Calculated properties

ordered Ta<sub>0.5</sub>Nb<sub>1.5</sub>Mo (No. 164); PBE; DOS within ~0.2 eV of E<sub>F</sub>: 0.811 states/eV per atom
CoNiSi2 (Pmm2); LDA; DOS within ~0.2 eV of E<sub>F</sub>: 0.405 states/eV per atom; average Fermi velocity: 3.648 10⁵ m/s; spin polarization near E<sub>F</sub>: -19.71 %; highest spin moment of any atom: 0.281 μ_B
Pt<sub>2</sub>NiCuAl<sub>5</sub>(11-20) surface (No. 156), 4.0 Å film; PBE; DOS within ~0.2 eV of E<sub>F</sub>: 0.529 states/eV per atom
rutile vanadium dioxide (No. 136); PBE; DOS within ~0.2 eV of E<sub>F</sub>: 0.467 states/eV per atom; spin polarization near E<sub>F</sub>: 95.82 %; highest spin moment of any atom: 1.017 μ_B
ZrN (P63/mmc); PBE; DOS within ~0.2 eV of E<sub>F</sub>: 0.262 states/eV per atom; average Fermi velocity: 4.704 10⁵ m/s
NaZnSb (P4/nmm); PBEsol; DOS within ~0.2 eV of E<sub>F</sub>: 0.109 states/eV per atom
NbAlN<sub>2</sub> (No. 164); r2SCAN; DOS within ~0.2 eV of E<sub>F</sub>: 0.265 states/eV per atom
Sc4InGa (P-6m2), (11-20) surface, 9.9 Å film; PBEsol; DOS within ~0.2 eV of E<sub>F</sub>: 1.250 states/eV per atom
hcp Pb (P63/mmc); r2SCAN; DOS within ~0.2 eV of E<sub>F</sub>: 0.534 states/eV per atom; average Fermi velocity: 10.75 10⁵ m/s
HfTa<sub>2</sub>Si<sub>6</sub>(001) surface (No. 21), 19.9 Å film; PBEsol; DOS within ~0.2 eV of E<sub>F</sub>: 0.390 states/eV per atom
NiAs-type vanadium phosphide(10-10) surface, 5.3 Å film; rVV10; DOS within ~0.2 eV of E<sub>F</sub>: 0.999 states/eV per atom
AlTaCSi (R3m), (11-20) surface, 9.2 Å film; PBE; DOS within ~0.2 eV of E<sub>F</sub>: 0.330 states/eV per atom
orthorhombic iron tetraboride(010) surface, 7.9 Å film; PBE; DOS within ~0.2 eV of E<sub>F</sub>: 0.315 states/eV per atom; spin polarization near E<sub>F</sub>: -26.64 %; highest spin moment of any atom: 0.709 μ_B
WGeSi(100) surface (No. 65), 4.7 Å film; PBE; DOS within ~0.2 eV of E<sub>F</sub>: 0.789 states/eV per atom
CuAl<sub>3</sub> (No. 164); WC; DOS within ~0.2 eV of E<sub>F</sub>: 0.327 states/eV per atom; average Fermi velocity: 10.01 10⁵ m/s
α-Sr2VO4 (I4/mmm), (001) surface, 18.8 Å film; PBEsol; DOS within ~0.2 eV of E<sub>F</sub>: 0.346 states/eV per atom; spin polarization near E<sub>F</sub>: 82.81 %; highest spin moment of any atom: 0.729 μ_B
rock salt titanium monocarbide(001) surface (No. 225), 10.8 Å film; LDA; DOS within ~0.2 eV of E<sub>F</sub>: 0.159 states/eV per atom
AuInTe<sub>2</sub> (No. 156); LDA; DOS within ~0.2 eV of E<sub>F</sub>: 0.255 states/eV per atom
Mg3Cd (Pm-3m), (111) surface, 5.0 Å film; PBE (remark: doubtful); DOS within ~0.2 eV of E<sub>F</sub>: 0.404 states/eV per atom
HfTaSi<sub>2</sub>(11-20) surface (No. 166), 7.3 Å film; PBEsol; DOS within ~0.2 eV of E<sub>F</sub>: 0.541 states/eV per atom
niobium diarsenide(100) surface (No. 12), 4.0 Å film; PBEsol; DOS within ~0.2 eV of E<sub>F</sub>: 0.704 states/eV per atom
Ag2GaSn (P-6m2), (11-20) surface, 6.5 Å film; r2SCAN (remark: doubtful); DOS within ~0.2 eV of E<sub>F</sub>: 0.328 states/eV per atom
trigonal BaSi2 (P-3m1), (11-20) surface, 10.2 Å film; r2SCAN; DOS within ~0.2 eV of E<sub>F</sub>: 0.271 states/eV per atom
Co<sub>2</sub>NiCu(100) surface (No. 139), 6.9 Å film; WC; DOS within ~0.2 eV of E<sub>F</sub>: 1.328 states/eV per atom; spin polarization near E<sub>F</sub>: -72.15 %; highest spin moment of any atom: 1.844 μ_B
CSi<sub>2</sub>(100) surface (No. 44), 4.8 Å film; RPBE; DOS within ~0.2 eV of E<sub>F</sub>: 0.548 states/eV per atom
Ti<sub>3</sub>CN<sub>2</sub>(10-10) surface (No. 164), 10.5 Å film; PBE; DOS within ~0.2 eV of E<sub>F</sub>: 0.394 states/eV per atom
hafnium monosilicide(11-20) surface (No. 194), 13.1 Å film; PBE; DOS within ~0.2 eV of E<sub>F</sub>: 0.392 states/eV per atom
PdNi2 (Immm), (100) surface, 4.0 Å film; PBE; DOS within ~0.2 eV of E<sub>F</sub>: 1.633 states/eV per atom; spin polarization near E<sub>F</sub>: -77.94 %; highest spin moment of any atom: 0.861 μ_B
PtTe (No. 166), two-dimensional crystal, 3 layers; r2SCAN+D3(BJ); DOS within ~0.2 eV of E<sub>F</sub>: 0.458 states/eV per atom
CoWP (Pnma), (001) surface, 13.4 Å film; r2SCAN; DOS within ~0.2 eV of E<sub>F</sub>: 0.597 states/eV per atom
Ga<sub>3</sub>N<sub>2</sub>As (No. 44); LDA; DOS within ~0.2 eV of E<sub>F</sub>: 0.047 states/eV per atom
TaNbC2 (P-6m2); PBEsol+SOC; DOS within ~0.2 eV of E<sub>F</sub>: 0.435 states/eV per atom; average Fermi velocity: 6.039 10⁵ m/s